First-principles data

With r²SCAN, we obtain for Co3Te4 (cobalt telluride) [C2/m] a calculated band gap of 0.0 eV.